Computed values

formula & system & functional & remark & result \\
\hline
In2O3 (Ia-3) with Pb on 3.12% of the In sites (9.5×10²⁰ cm⁻³) & periodic array of neutral dopants, site beside 6 O, at the undoped r2SCAN lattice, site symmetry 2, no spin-orbit coupling & TASK on r2SCAN geometries & not checked against measurements & theoretical forbidden energy gap of the dopant-free host 2.672 eV \\
AlSb (F-43m) with Si on 3.12% of the Al sites (5.4×10²⁰ cm⁻³) & periodic array of neutral dopants, at the undoped r2SCAN+rVV10 lattice, no spin-orbit coupling & TASK on r2SCAN geometries & not checked against measurements & theoretical forbidden energy gap of the dopant-free host 2.083 eV \\
InAs (F-43m) with Al on 1.56% of the In sites (2.8×10²⁰ cm⁻³) & periodic array of neutral dopants, at the undoped r2SCAN+rVV10 lattice, no spin-orbit coupling & TASK on r2SCAN geometries & not checked against measurements & theoretical forbidden energy gap of the dopant-free host 0.655 eV; energy separation of filled and empty bands in the doped crystal at the calculated k-points 0.675 eV \\
BAs (F-43m) with Te on 6.25% of the As sites (2.3×10²¹ cm⁻³) & periodic array of neutral dopants, at the undoped r2SCAN lattice, no spin-orbit coupling & LAK on r2SCAN geometries & not checked against measurements & theoretical forbidden energy gap of the dopant-free host 1.714 eV \\
Be-doped AlAs (F-43m, 3.4×10²⁰ cm⁻³, 1.56% of Al sites substituted) & periodic array of neutral dopants, at the undoped r2SCAN lattice, no spin-orbit coupling & r²SCAN & not checked against measurements & theoretical forbidden energy gap of the dopant-free host 1.808 eV \\
As-doped CdTe (F-43m, 2.3×10²⁰ cm⁻³, 1.56% of Te sites substituted) & periodic array of neutral dopants, at the undoped r2SCAN+rVV10 lattice, no spin-orbit coupling & TASK on r2SCAN geometries & not checked against measurements & theoretical forbidden energy gap of the dopant-free host 1.981 eV \\
zirconium-doped cubic-phase SrTiO3 (Pm-3m) (Zr on 3.7% of Ti sites, 6.2×10²⁰ Zr atoms per cm³) & periodic array of neutral dopants, at the undoped r2SCAN lattice, no spin-orbit coupling & LAK on r2SCAN geometries & not checked against measurements & theoretical forbidden energy gap of the dopant-free host 2.488 eV \\
3C-SiC (F-43m) with Mg on 6.25% of the C sites (3.0×10²¹ cm⁻³) & periodic array of neutral dopants, at the undoped r2SCAN lattice, site symmetry 3m, no spin-orbit coupling & LAK on r2SCAN geometries & not checked against measurements & theoretical forbidden energy gap of the dopant-free host 2.134 eV \\
Ti-doped ZnO (P63mc, 1.39% of Zn sites substituted, 5.9×10²⁰ cm⁻³) & periodic array of neutral dopants, at the undoped r2SCAN lattice, no spin-orbit coupling & LAK on r2SCAN geometries & not checked against measurements & theoretical forbidden energy gap of the dopant-free host 1.463 eV \\
InAlP2 (P-4m2) with Sn on 6.25% of the In sites (6.8×10²⁰ cm⁻³) & ordered alloy, periodic array of neutral dopants, at the undoped r2SCAN lattice, no spin-orbit coupling & HSE06 on r2SCAN geometries & not checked against measurements & theoretical forbidden energy gap of the dopant-free host 2.267 eV \\
Mg-doped SiGe (F-43m, 7.3×10²⁰ cm⁻³, 3.12% of Ge sites substituted) & ordered alloy, periodic array of neutral dopants, at the undoped r2SCAN lattice, no spin-orbit coupling & HSE06 on r2SCAN geometries & not checked against measurements & theoretical forbidden energy gap of the dopant-free host 1.091 eV \\
N-doped ZnTe (F-43m, 5.6×10²⁰ cm⁻³, 3.12% of Te sites substituted) & periodic array of neutral dopants, at the undoped r2SCAN+rVV10 lattice, no spin-orbit coupling & r²SCAN & not checked against measurements & theoretical forbidden energy gap of the dopant-free host 1.862 eV \\
InSb (F-43m) with Zn on 3.12% of the In sites (4.5×10²⁰ cm⁻³) & periodic array of neutral dopants, at the undoped r2SCAN+rVV10 lattice, no spin-orbit coupling & r²SCAN & not checked against measurements & theoretical forbidden energy gap of the dopant-free host 0.112 eV \\
silicon-doped cubic BN (space group F-43m), 3.12% B-site substitution, 2.7×10²¹ cm⁻³ & periodic array of neutral dopants, at the undoped r2SCAN lattice, no spin-orbit coupling & TASK on r2SCAN geometries & not checked against measurements & theoretical forbidden energy gap of the dopant-free host 5.444 eV \\
Ge:V (Fd-3m, 3.12 at.% substitutional, N_V = 1.4×10²¹ cm⁻³) & periodic array of neutral dopants, at the undoped r2SCAN lattice, no spin-orbit coupling, conduction band edge taken at L & HSE06 on r2SCAN geometries & not checked against measurements; the band edge that is followed isn't the host's outermost in this method & theoretical forbidden energy gap of the dopant-free host 0.733 eV \\
Si:Zn (Fd-3m, 3.12 at.% substitutional, N_Zn = 1.5×10²¹ cm⁻³) & periodic array of neutral dopants, at the undoped r2SCAN lattice, no spin-orbit coupling & LAK on r2SCAN geometries & not checked against measurements & theoretical forbidden energy gap of the dopant-free host 1.137 eV \\
V-doped Si3Ge (P-4m2, 2.08% of Si sites substituted, 7.5×10²⁰ cm⁻³) & ordered alloy, periodic array of neutral dopants, site beside 2 Si and 2 Ge, at the undoped r2SCAN lattice, site symmetry mm2, no spin-orbit coupling & TASK on r2SCAN geometries & not checked against measurements & theoretical forbidden energy gap of the dopant-free host 0.757 eV \\
GaN (space group P63mc) doped with 2.7×10²¹ cm⁻³ P (6.25% of the N sublattice) & periodic array of neutral dopants, at the undoped r2SCAN lattice, no spin-orbit coupling & r²SCAN & not checked against measurements & theoretical forbidden energy gap of the dopant-free host 2.327 eV; energy separation of filled and empty bands in the doped crystal at the calculated k-points 1.610 eV \\
AlAs (F-43m) with a substitutional magnesium concentration of 1.4×10²¹ cm⁻³ (6.25% of the aluminum sublattice) & periodic array of neutral dopants, at the undoped r2SCAN lattice, no spin-orbit coupling & TASK on r2SCAN geometries & not checked against measurements & theoretical forbidden energy gap of the dopant-free host 2.451 eV \\
2H-MoS2 (space group P63/mmc) with Se replacing 1% of the S atoms (3.7×10²⁰ cm⁻³) & bulk layered crystal, periodic array of neutral dopants, at the undoped r2SCAN+rVV10 lattice, no spin-orbit coupling & TASK on r2SCAN+rVV10 geometries & not checked against measurements; the band edge that is followed isn't the host's outermost in this method & theoretical forbidden energy gap of the dopant-free host 1.226 eV \\
Li-doped CdTe (F-43m, 9.0×10²⁰ cm⁻³, 6.25% of Cd sites substituted) & periodic array of neutral dopants, at the undoped r2SCAN+rVV10 lattice, no spin-orbit coupling & TASK on r2SCAN geometries & not checked against measurements & theoretical forbidden energy gap of the dopant-free host 1.981 eV \\
chlorine-doped In2O3 (Ia-3) containing 4.8×10²⁰ cm⁻³ of substitutional Cl_O (1.04% of that sublattice) & periodic array of neutral dopants, at the undoped r2SCAN lattice, no spin-orbit coupling & LAK on r2SCAN geometries & not checked against measurements & theoretical forbidden energy gap of the dopant-free host 1.917 eV \\